Calculated properties

When Ta on Al's site in B2 NiAl (Pm-3m) is calculated with r²SCAN (remark: not checked against measurements), the trace of the relaxation volume tensor is 6.9 Å3, the strain derivative of the formation energy under tensile biaxial strain in the (001) plane is -54 meV/% and the strain coefficient of the formation energy for uniaxial stress along [100], tension positive is -17 meV/%.
When polar o-ZrO2 co-doped on the cation sublattice with Sc (3.12%) and Ta (3.12%) (stress-free, one quasi-random Zr30ScTaO64 cell, uniform polarization reversal with the polar and spacer layers swapping roles) is calculated with LDA (remark: not checked against measurements), the relative energy of the reversed state (initial state = 0, dopants not redistributed) is -0.2 meV per formula unit and the Psp (half the switching charge along c) is 56.5 μC/cm².
We ran transition-state theory on optB88-vdW//r2SCAN+rVV10 (no better than guessing on published processes) on the initial uptake of tetrakis(ethylmethylamido)hafnium after the inhibitor (dimethylamino)trimethylsilane (100 Pa; a layer with a one-molecule gap in each cell wherever it stays) on Cu(111) (clean) vs. a-SiO2 (4.1 OH nm⁻²) (precursor at 10 Pa) (remark: r2SCAN+rVV10 missed its lab check on sticking probabilities; first steps on ideal surfaces, not a film's selectivity; one patch of a glass that a learned potential made; the slab has a lower form; this approach missed its lab check on selectivity; uptake on Cu(111) may be too high; uptake on SiO2 is rough) and found that its log10[uptake rate on Cu(111) / uptake rate on SiO2] at 150 °C is 3.9 and its log10[uptake rate on Cu(111) / uptake rate on SiO2] at 250 °C is 5.4.
When the etch step (*Si)2(*SiF)SiF + HF(g) → (*Si)(*SiF)SiF2 + *SiH (HF breaking the Si-Si back bond; biaxially strained by -2%) on (100) silicon with a 2×1 dimer reconstruction and every dimer atom singly F-terminated (1.14 nm² cell) is calculated with HSE06-D3(BJ)//r2SCAN+rVV10 (remark: not checked against measurements), the E_ads = E(surface + reactant) − E(surface) − E(reactant) is -0.31 eV and the reaction energy from separated reactants to product is -0.49 eV.
When a Se-for-O substitution (SeO) in monoclinic InGaZnO4 (P2/m, no. 10) (with its cations ordered, on the O site with 1 Ga + 3 In neighbours at a mean 2.15 Å, net spin 0 μB at charge +4 and 1 μB at charge +3) is calculated with HSE (remark: it has rearranged away from the named sites; one charge is never the lowest (negative U); an unsure charge correction; from an extrapolated curve; such values missed their lab check), the E(q = +3, Req of q = +4) − E(q = +3, Req of q = +3) is 1.49 eV and the Huang–Rhys S of the final charge state +3 after a vertical transition at the geometry of charge state +4 is 62.
When a Hf-for-Ti substitution (HfTi) in osbornite (TiN) is calculated with GGA-PBEsol (remark: not checked against measurements), the ΔEf at a hydrostatic volume change ΔV/V0 = -1.5% is 143 meV, the ΔEf at a hydrostatic volume change ΔV/V0 = +1.5% is -137 meV, the strain-induced change in formation energy, (001) biaxial strain of -2% is 329 meV, the strain-induced change in formation energy, (001) biaxial strain of +2% is -271 meV, the formation energy relative to the unstrained crystal at -1% strain under [100] uniaxial stress is 66 meV and the formation energy relative to the unstrained crystal at +1% strain under [100] uniaxial stress is -59 meV.
We ran RPBE + harmonic transition-state theory on rescaled r2SCAN geometries and vibrations on F migration by the interstitial mechanism in Al3Sc (Pm-3m) (under 1 bar of F2, as if the solution stayed dilute and no compound formed) (remark: not checked against measurements; beyond the dilute limit, so only a formal value) and found that its log₁₀ of the permeability Φ (atoms m⁻¹ s⁻¹) at 100 °C is 33.2, its log₁₀ of the permeability Φ (atoms m⁻¹ s⁻¹) at 400 °C is 26.7 and its log₁₀ of the permeability Φ (atoms m⁻¹ s⁻¹) at 800 °C is 23.8.
We ran ωB97X-D3(BJ) on the abstraction TS for HfCl4(g) + CH3(g) → HfCl3(g) + CH3Cl(g) (doublet path) and found that its length of the Hf-Cl bond being cleaved is 2.39 Å, its Mayer bond order (MBO) of the Hf–Cl bond being broken is 0.91, its length of the forming C–Cl bond is 1.97 Å and its forming-bond C-Cl Mayer BO is 0.62.
We ran r²SCAN on an O atom (neighbours Ga at 1.87 Å (which has 4 O), Zn at 2.10 Å (4 O), In at 2.26 Å (5 O), In at 2.30 Å (4 O); 2.08 Å from the defect) at an O vacancy (charge +1; the missing O was bonded to 2 In and 1 Ga; nearest metals In at 1.7 Å, In at 2.1 Å, Ga at 2.1 Å, Ga at 3.2 Å and Zn at 3.4 Å) in amorphous In-Ga-Zn-O (In:Ga:Zn = 2:1:2) (remark: a learned potential made the glass; it may ionize in a larger cell; this form is never the stable one in HSE06) and found that its site-projected s spin magnetisation (PAW sphere) is 0.007 electrons and its atomic p spin population (PAW sphere) is 0.054 electrons.
When gaseous Ru(chd)(CO)2 (name: dicarbonyl(1,3-cyclohexadiene)ruthenium) is calculated with binary-encounter-Bethe (BEB) theory on Hartree-Fock orbitals with an ωB97M-V threshold (remark: not checked against measurements; Hartree-Fock's electronic state may differ from DFT's), the σ_ion (total, electron impact, 50 eV) is 22.1 Å², the σ_ion (total, electron impact, 70 eV) is 23.8 Å², the σ_ion (total, electron impact, 100 eV) is 23.6 Å², the σ_ion (total, electron impact, 200 eV) is 19.3 Å², the σ_ion (total, electron impact, 500 eV) is 11.6 Å² and the σ_ion (total, electron impact, 1000 eV) is 7.13 Å².
We ran PBEsol + transition-state theory with r2SCAN vibrations on orthorhombic ZrSi2 (Cmcm, no. 63) (stoichiometric crystal) (remark: the same calculation in r2SCAN missed its lab check on diffusion in compounds; a lower path may exist) and found that its diffusion activation energy Q in the b direction at 300 °C for net transport of entire formula units (not tracer diffusion) is 6.71 eV, its log10 Db of whole formula units (Db in cm²/s, net transport along b, not tracer) at 100 °C is -88.6, its log10 Db of whole formula units (Db in cm²/s, net transport along b, not tracer) at 300 °C is -57.0 and its log10 Db of whole formula units (Db in cm²/s, net transport along b, not tracer) at 400 °C is -48.2.
We ran r2SCAN+rVV10 on the 4-cation-layer α-Al2O3(10-10) slab (corundum, R-3c) in vacuum (indexed on a 4.8 × 4.8 × 13.0 Å cell, bare) (remark: this method missed its lab check; the film left that phase as it relaxed, and what it became depends on the search) and found that its interlayer relaxation between cation layers 1 and 2 relative to the bulk (numbered from the surface, averaged over both faces) is -3.9 % and its interlayer relaxation between cation layers 2 and 3 relative to the bulk (numbered from the surface, averaged over both faces) is 23.9 %.
We ran r2SCAN+rVV10 on P42/nmc tetragonal HfO2, Al on 12.5% of cation sites, compensating O vacancies on 3.12% of O sites (clamped to the polar phase's (001) plane at +2% biaxial strain, in its own lowest orientation, one quasi-random Hf28Al4O62 cell) (remark: not checked against measurements; the tetragonal cell is distorted, and is tetragonal only on average) and found that its shortest cell edge in the pseudocubic setting is 4.962 Å, its middle pseudocubic lattice parameter is 5.073 Å and its max(apc, bpc, cpc) is 5.353 Å.
When CH3C(O)CHC(CH2)O* → CH2C(O)CHC(CH2)O* + H* on the Ni/Si-terminated NiSi(010) surface (lattice parameters b < a < c) is calculated with harmonic transition-state theory on optB88-vdW//rev-vdW-DF2 (remark: the same calculation in rev-vdW-DF2 missed its lab check on barriers), the log10(k1/s⁻¹), forward step, T = 200 °C is 3.7, the log10(k1/s⁻¹), forward step, T = 300 °C is 5.3, the log10(k1/s⁻¹), forward step, T = 400 °C is 6.4 and the log10 of the reverse rate constant in s⁻¹ at 300 °C, per site at unit coverages is 5.0.
When ZrO2:Te (Pca2₁, Te on 3.12% of cation sites) (stress-free, one quasi-random Zr31TeO64 cell, single domain, axis 1 the long one and 3 along the polarization as counted from fluorite) is calculated with GGA-PBEsol (remark: not checked against measurements), the piezoelectric coefficient e33 is -1.38 C m⁻², the piezoelectric coefficient e31 is -1.57 C m⁻², the piezoelectric coefficient e32 is -1.67 C m⁻², the piezoelectric coefficient e15 is -0.27 C m⁻² and the piezoelectric coefficient e24 is 0.74 C m⁻².
When the reaction [C2H5O]* + Mo(PhEt)2 → [C2H5O]Mo(PhEt)* + PhEt (Mo(PhEt)2 = bis(ethylbenzene)molybdenum) at a full inhibitor layer of ethanol (bound by EtOH → C2H5O* + ½ H2; 5.9 per nm²) on bare Mo(110) surface (1.54 nm² cell, gas at 10 Pa) is calculated with transition-state theory on r2SCAN+rVV10 (remark: not checked against measurements; from a constrained structure, not a true saddle; with estimated vibrations), the log10 of the prefactor of the reaction from the adsorbed state in s⁻¹ at 250 °C is 12.5 and the base-10 logarithm of the unimolecular rate constant from the adsorbed state in s⁻¹ at 250 °C is -25.0.
When a free-standing (111) slab of monoclinic (P21/c) HfO2 with 4 cation layers (bare) is calculated with r2SCAN+rVV10 (remark: not checked against measurements), the average bond distance in metal layer 1 counting inward from the surface (mean of top and bottom) is 2.101 Å and the average bond distance in metal layer 2 counting inward from the surface (mean of top and bottom) is 2.121 Å.
When gaseous ZrOF (name: fluorooxozirconium) is calculated with binary-encounter-Bethe (BEB) theory on Hartree-Fock orbitals with an ωB97M-V threshold (remark: not checked against measurements; Hartree-Fock's electronic state may differ from DFT's), the σ_ion (total, electron impact, 50 eV) is 6.21 Å², the σ_ion (total, electron impact, 70 eV) is 6.68 Å², the σ_ion (total, electron impact, 100 eV) is 6.69 Å², the σ_ion (total, electron impact, 200 eV) is 5.64 Å², the σ_ion (total, electron impact, 500 eV) is 3.51 Å² and the σ_ion (total, electron impact, 1000 eV) is 2.19 Å².
We ran ωB97X-D3(BJ) on vapor-phase SiH2 insertion into a bond of Al(CH3)2Cl producing Al(SiH2CH3)(CH3)Cl and found that its Al···C separation in the product after cleavage of this bond is 3.58 Å, its Mayer bond order of the broken Al-C bond in the product is 0.00, its distance between the newly bonded Al and Si atoms in the product is 2.43 Å, its product Mayer bond order for the newly created Al–Si bond is 0.93, its distance between the newly bonded Si and C atoms in the product is 1.88 Å and its product Mayer bond order for the newly created Si–C bond is 1.11.
When a free-standing (110) film of 4 cation layers cut from tetragonal (P42/nmc) Hf0.5Zr0.5O2 (indexed on a 3.6 × 3.6 × 5.2 Å cell, Hf and Zr in alternate planes, with 2 × (O replaced by 2 F) on each face per 26 Å² cell) is calculated with LDA on r2SCAN+rVV10 geometries (remark: not checked against measurements), the polymorph energy of the bulk from which the slab was cut, measured from the monoclinic (P21/c) bulk is 84.7 meV per cation.
When the removal of one surface atom as MgF2(g) on MgO(100) from a bare start, with 0.7 O per nm² substituted, each by 2 F (1.41 nm² cell) is calculated with r2SCAN+rVV10 (remark: not checked against measurements; an upper bound), the energy required for removal at the least strongly held site found, any ligands being taken from the surface is 6.91 eV.
We ran PBE0-D3(BJ)//ωB97X-D3(BJ) on the gas-phase dissociative electron attachment e⁻ + AlMe2Ph → AlMePh⁻ + CH3 (remark: not checked against measurements) and found that its reaction threshold energy from thermochemistry at 0 K is 2.42 eV.
When the initial uptake of RuO4 after the inhibitor acetic acid (100 Pa; a layer with a one-molecule gap in each cell wherever it stays) on Ru(0001) (clean) vs. a-SiO2 (4.1 OH nm⁻²) (precursor at 10 Pa) is calculated with transition-state theory on rev-vdW-DF2//r2SCAN+rVV10 (no better than guessing on published processes) (remark: this method missed its lab check on sticking probabilities; first steps on ideal surfaces, not a film's selectivity; one patch of a glass that a learned potential made; the slab has a lower form; this approach missed its lab check on selectivity; uptake on Ru(0001) is rough), the log10[uptake rate on Ru(0001) / uptake rate on SiO2] at 150 °C is 14.9.
We ran rev-vdW-DF2 on a parallel bilayer of MoSe2 sliding from AbA BcB to AbA CaC stacking (under a vertical pressure of 1 GPa, sites lettered from the bottom, anions in capitals) (remark: not checked against measurements) and found that its in-plane lattice constant held at the single-layer value is 3.294 Å, its shift in the vacuum electrostatic potential step, Δ(V_above − V_below) is 135.7 mV, its switchable 2D polarization (half the absolute change in out-of-plane dipole moment per unit area) is 0.601 pC/m, its single-layer 2D elastic constant C11 is 115.6 N/m and its single-layer 2D elastic constant C12 is 25.0 N/m.